Q: What does PBEsol on rescaled r2SCAN geometries give for the V_Ru–S complex in Ru2Al3 (I4/mmm, no. 139) (remark: not checked against measurements)?
A: The log₁₀(N_vac/N_host) for a trapped S fraction of 0.5 at T = 100 °C is -45.8, the log₁₀(N_vac/N_host) for a trapped S fraction of 0.5 at T = 400 °C is -25.7 and the log₁₀(N_vac/N_host) for a trapped S fraction of 0.5 at T = 800 °C is -16.4.

Task: estimate the r2SCAN meta-GGA result for the V_Ta–S complex in Ta2N (P-31m, no. 162) (remark: not checked against measurements; the lowest interstitial has a host atom off its site, which may take a high barrier to reach; in the undisturbed crystal it would dissolve less, bind to vacancies more strongly and perhaps move faster).
Answer: log₁₀(N_vac/N_host) for a trapped S fraction of 0.5 at T = 100 °C -40.5, log₁₀(N_vac/N_host) for a trapped S fraction of 0.5 at T = 400 °C -22.8 and log₁₀(N_vac/N_host) for a trapped S fraction of 0.5 at T = 800 °C -14.6

Task: estimate the RPBE on rescaled r2SCAN geometries result for S trapped at a vacancy of Ti in TiAl3 (I4/mmm) (remark: not checked against measurements).
Answer: log₁₀(N_vac/N_host) for a trapped S fraction of 0.5 at T = 100 °C -33.5, log₁₀(N_vac/N_host) for a trapped S fraction of 0.5 at T = 400 °C -19.2 and log₁₀(N_vac/N_host) for a trapped S fraction of 0.5 at T = 800 °C -12.6